First-principles data

Q: What does hybrid DFT (HSE06) give for the Σ19 (532)[-111] symmetric tilt grain boundary in rock-salt MgO (remark: not checked against measurements)?
A: The work of separation is 1.74 J m-2.

Q: What does r²SCAN+rVV10 give for the etch step *TiF2 + *O + HF(g) + H2O(g) → *TiF2-F + *O-H + H2O(g) (HF splitting its H-F bond over TiF2 and O, with H2O as the proton's relay) on fluorinated anatase TiO2(101), with 5.2 terminal F and 5.2 bridging F per nm² (1.16 nm² supercell)?
A: The new titanium–fluorine bond length in the product is 2.00 angstrom and the new oxygen–hydrogen bond length in the product is 0.97 angstrom.